| Compound | Space group | Method | Result |
|---|---|---|---|
| FeAlO3 | Pna21 | r2SCAN+U and HSE06 | elastic constant (C11) 338 GPa; elastic constant (C12) 145 GPa; elastic constant (C13) 132 GPa; elastic constant (C22) 320 GPa; elastic constant (C23) 144 GPa; elastic constant (C33) 309 GPa |
| La2FeAlO6 | R-3 | r2SCAN+U | mean phonon frequency (La) 129 cm-1; mean phonon frequency (Fe) 268 cm-1; mean phonon frequency (Al) 417 cm-1; mean phonon frequency (O) 405 cm-1 |